## monoclinic BaSr₃Ge₂As₄ (P2₁, No. 4)
PBEsol+D3(BJ) results
energy of mixing ΔE_mix (reference states: Ba₂GeAs₂ and Sr₂GeAs₂, both in space group P21/c): 6.419 meV atom⁻¹